Simulation summary

When the surface reaction CHNH_ads → CH_ads + NH_ads at the Al/Co-terminated (110) surface of CoAl is calculated with harmonic transition-state theory on optB88-vdW//rev-vdW-DF2 (remark: the same calculation in rev-vdW-DF2 missed its lab check on barriers), the log10 of the forward rate constant in s⁻¹ (200 °C) is 4.1, the log10 of the forward rate constant in s⁻¹ (300 °C) is 5.7, the log10 of the forward rate constant in s⁻¹ (400 °C) is 6.8 and the log10 of the backward rate constant in s⁻¹ (300 °C, per site at unit coverages) is 2.6.
When Al at the [0001] Σ13 (31-40) symmetric tilt grain boundary in hcp Ru (A = 0.83 nm² per solute) is calculated with RPBE (remark: only its sign in r2SCAN was checked against measurements; the host has moments that may be an artifact), the Rice-Wang change in the work of separation per solute atom (negative if embrittling) (solute left where the cleavage finds it) is -0.20 eV.
When the aqueous conversion of [Sr(C2H6O7P2)(H2O)5] (square antiprismatic, singlet, ligand bound by 1 alcohol OH and 2 phosphoryl O, protonated at coordinated alcohol O and phosphoryl O ×2) to [Sr(C2H6O7P2)(H2O)7] (capped square antiprismatic, singlet, ligand bound by 1 alcohol OH and 1 phosphoryl OH, protonated at coordinated alcohol O, coordinated phosphoryl O and phosphoryl O) (balanced by liquid water; ligand, in any protonation state: 1-hydroxyethane-1,1-diphosphonate) is calculated with PBE0-D3(BJ)/SMD//B3LYP-D4 with no outer waters (remark: not checked against measurements), the standard Gibbs energy change at 25 °C is 16.7 kJ/mol.
When the reaction GaCl3(CO)⁺(g) → GaCl2(CO)⁺(g) + Cl(g) is calculated with ωB97M-V//ωB97X-D3(BJ) (remark: not checked against measurements), the dissociation energy at 0 K is 0.93 eV.
When the initial uptake of bis(ethylcyclopentadienyl)ruthenium after the inhibitor iodoethane (100 Pa; a full layer wherever it stays) on clean Ru(0001) vs. SiOCH modelled as methylated a-SiO2 with 2.8 Si-CH3/nm² and 1.4 OH/nm² (partial pressure of the precursor: 10 Pa) is calculated with transition-state theory on optB88-vdW//r2SCAN+rVV10 (no better than guessing on published processes) (remark: r2SCAN+rVV10 missed its lab check on sticking probabilities; first steps on ideal surfaces, not a film's selectivity; one patch of a glass that a learned potential made; the limits are for a further step that takes 1 s or no time; the slab may have a lower form; this approach missed its lab check on selectivity; uptake on Ru(0001) is rough; uptake on SiOCH may be too high), the lower limit of log10 of the uptake rate on Ru(0001) over that on SiOCH (150 °C) is 6.2 and the upper limit of log10 of the uptake rate on Ru(0001) over that on SiOCH (150 °C) is 9.9.
When silicon on the gallium site paired with an indium-site vacancy in ZnGaInO4 (P2/m) (Ga and Zn ordered in rows, charge -1, spin 1/2, on the In site with 6 O at a mean 2.19 Å, about C1 symmetry, nucleus: In with 6 O at 2.09 to 2.25 Å, 2.24 Å from the atom with the most spin) is calculated with r2SCAN on HSE06 geometries (remark: the isotropic part lacks core polarization), the isotropic ¹¹⁵In hyperfine coupling a is -74.7 MHz and the axial ¹¹⁵In hyperfine coupling b (A∥ = a + 2b) is -2.37 MHz.
When Pca2₁ HfO2 with 6.25% Ce on the cation sites (single-domain (001) epitaxial film at -3% in-plane biaxial strain, single Hf30Ce2O64 SQS, 1 ∥ long axis, 3 ∥ polarization defined relative to the fluorite phase) is calculated with r2SCAN+rVV10 (remark: not checked against measurements), the elastic constant C44 is 101 GPa, the elastic constant C55 is 110 GPa and the elastic constant C66 is 160 GPa.
When an interstitial manganese atom in tetragonal ZrO2 is calculated with HSE06 (remark: this charge state isn't settled), the distance from the Mn atom to its nearest neighbour, O (charge 0) is 2.14 Å and the distance from the Mn atom to its nearest neighbour, O (charge -1) is 2.14 Å.
When Al-substituted polar orthorhombic Hf0.5Zr0.5O2 with Al on 6.25% of cation sites and 1.56% of the O sites vacant to compensate it ((111) epitaxial film, biaxial strain of 0%, alloy modelled by one Hf15Zr15Al2O63 SQS, spatially uniform switching where the spacer layers turn polar and the polar layers turn into spacers) is calculated with r2SCAN (remark: not checked against measurements; another path to the same state is lower), the switching barrier is 41.6 meV per formula unit.
When monoclinic (P21/c) ZrO2 with Y on 12.5% of the cation sites and compensating vacancies on 3.12% of the O sites, with the dopants clustered on neighbouring sites (stress-free, Zr28Y4O62 cell) is calculated with LDA, the mean static permittivity (at fixed strain) is 18.6, the mean optical permittivity is 5.08, the lowest principal static permittivity (at fixed strain) is 16.0, the middle principal static permittivity (at fixed strain) is 18.9 and the highest principal static permittivity (at fixed strain) is 20.7.
When gaseous CH2NMe2 (name: dimethylaminomethyl radical) is calculated with ωB97M-V without VV10//ωB97X-D3(BJ) (remark: not checked against measurements), the mean static electronic polarizability is 8.12 Å³.
When the gas-phase dissociation c-C4HF7 → c-C4F7 + H (parent molecule: heptafluorocyclobutane) is calculated with ωB97M-V//ωB97X-D3(BJ) (remark: not checked against measurements), the bond dissociation energy at 0 K is 4.20 eV.
When aqueous-phase scission of the tantalum–oxygen bond in TaO(OH)2-OTaO(OH)2 (a molecular model for Ta2O5) by HCl (3 extra explicit H2O, [preassociated etchant] = 1 M, via initial coordination of the entering group to the metal) is calculated with r2SCAN-D4/SMD//B3LYP-D4 (remark: this method missed its lab check; includes the metal's uptake of water; the metal may hold too few waters; forms with a further bridge, which can be much lower, were left out), the Gibbs energy of the reactant complex relative to the separated reactants (25 °C) is -84.6 kJ/mol, the Gibbs energy of the first transition state relative to the separated reactants (Ta-Cl forms, 25 °C) is -47.1 kJ/mol, the Gibbs energy of the intermediate relative to the separated reactants (with the bond whole and a new group other than water on the metal, 25 °C) is -77.5 kJ/mol and the Gibbs energy of the product complex relative to the separated reactants (25 °C) is -61.1 kJ/mol.
When missing O atom near the interface of amorphous SiO2 with amorphous InGaZnO4, atomistic model 2 (6.6 Å into the amorphous InGaZnO4 from interface 1, total charge 0, reaction: the O vacancy + H2 → 2 H on its cations) is calculated with HISS (remark: one path at one site in one model; not checked against measurements), the energy of the initial state relative to the neutral site alone and H2 in the gas is 0.48 eV, the energy of the transition state relative to the neutral site alone and H2 in the gas is 1.77 eV and the energy of the final state relative to the neutral site alone and H2 in the gas is -0.43 eV.
We ran ωB97M-V//ωB97X-D3(BJ) on the gas-phase dissociative ionization e⁻ + B(OiPr)2 → B(OiPr) + OiPr⁺ (rearranged) + 2 e⁻ (remark: not checked against measurements) and found that its thermochemical threshold energy at 0 K is 9.09 eV.
We ran HSE06 + Boltzmann transport with a constant mean free path on D019 Ir3Mo (after r2SCAN structural relaxation) (remark: the same calculation in r2SCAN missed its lab check; a component's sign depends on the scattering that is assumed) and found that its ordinary weak-field Hall coefficient at 295 K (negative if electron-like) (field along a) is -0.433 ×10⁻¹⁰ m³/C, its ordinary weak-field Hall coefficient at 295 K (negative if electron-like) (field along c) is 1.99 ×10⁻¹⁰ m³/C and its ordinary weak-field Hall coefficient at 295 K (negative if electron-like) (averaged over directions) is 0.374 ×10⁻¹⁰ m³/C.
We ran harmonic transition-state theory on RPBE//rev-vdW-DF2 on the dissociation of adsorbed CH2NH2 into adsorbed CH2 and NH2 on the Si-terminated TaSi2(10-12) surface and found that its log10 of the forward rate constant in s⁻¹ (200 °C) is 2.3, its log10 of the forward rate constant in s⁻¹ (300 °C) is 4.3 and its log10 of the forward rate constant in s⁻¹ (400 °C) is 5.8.
When (CH3)3CNH2(a) → (CH3)3CNH(a) + H(a) on the Si-terminated (112) face of the tetragonal polymorph of WSi2 is calculated with harmonic transition-state theory on r2SCAN+rVV10//rev-vdW-DF2 (remark: the same calculation in rev-vdW-DF2 missed its lab check on barriers), the log10 of the forward rate constant in s⁻¹ (200 °C) is 3.4, the log10 of the forward rate constant in s⁻¹ (300 °C) is 5.1, the log10 of the forward rate constant in s⁻¹ (400 °C) is 6.3, the log10 of the backward rate constant in s⁻¹ (300 °C, per site at unit coverages) is -0.8 and the log10 of the reaction probability per collision from the gas (300 °C) is -0.1.
When the reaction Si-O + H2O → Si-OH + H-O of one molecule with one Si-O bond in SiOₓ (amorphous, x = 1.5, cell formula Si44O66) (at one 1.63 Å bond picked for a low product, with the attacked Si bonded to 4 O, and the leaving O to 2 Si at an angle of 153° to the bond, in the product) is calculated with r2SCAN+rVV10 (remark: the glass is a bond-switching model), the Bader charge of the attacked Si is 3.27 e, the Bader charge of the leaving O is -1.48 e, the Bader charge of the molecule's O is -1.42 e and the Bader charge of the transferred H is 0.67 e.
We ran PBEsol on anti-site disordering in TiSi2 (Cmcm) (long-range order parameter S = 0.91, with 1 fully ordered and 0 fully disordered) and found that its root-mean-square displacement of the atoms from their lattice sites is 0.15 Å and its largest principal strain against the perfect crystal at equal volume (in any cell, uncertain by up to 2 points) is 1.1 %.
We ran r2SCAN+rVV10 on a Si dangling bond bonded to two C atoms and one N atom near the interface between nitrided SiO2 and 4H-SiC(11-20) (0.6 Å into the 4H-SiC from interface 1, total charge 0, reaction: Si• + H2O → Si-OH + H) (remark: one path at one site in one model; an end point may not be fully relaxed; more than one step, with one saddle converged; the path dips below its end; not checked against measurements) and found that its reverse barrier is 0.86 eV.
When Si3Ge (P-4m2) with Ga on 4.17% of the Si sites (1.5×10²¹ cm⁻³) (ordered alloy, periodic array of neutral dopants, site beside 2 Si and 2 Ge, at the undoped r2SCAN lattice, site symmetry mm2, no spin-orbit coupling) is calculated with TASK on r2SCAN geometries (remark: the same calculation in HSE06 missed its lab check; another form is close in energy, and other methods may prefer it), the computed change in the band gap on doping (between the host-like band edges) is -0.096 eV.
When Cl substituting for Si at the coincidence interface of B20 CoSi(001) with bcc Ta(110) (substituted for Si at a distance of 0.3 Å from the interface, solute areal density 1/(1.15 nm²), lattice-matched with 6:15 surface cells at a relative rotation of 1°, Ta lattice strained 2.7% and -3.2%) is calculated with r2SCAN (remark: not checked against measurements; an idealized interface, with no sites tried inside the Ta; the host has moments that may be an artifact; the interface was relaxed in a higher electronic state), the segregation energy from a substitutional site in bulk CoSi (negative if bound) is -2.27 eV.
We ran HSE06-D3(BJ)//r2SCAN+rVV10 on the etch step (*Ge)2(*GeH)SiF + HF(g) → (*Ge)(*GeH)SiF2 + *GeH (HF breaking the Si-Ge back bond) on Si0.5Ge0.5(100)-(2×1), with one H on each dimer atom (at the Si that starts bonded to F at 1.61, Ge at 2.38, Ge at 2.39 and Ge at 2.45 Å, whose 2.39 Å bond breaks, 1.22 nm² cell) (remark: r2SCAN+rVV10 missed its lab check on barriers; one random arrangement of the alloy) and found that its activation barrier (from the adsorbed state) is 1.63 eV, its transition-state energy (relative to the separated reactants) is 1.30 eV and its reverse barrier is 1.93 eV.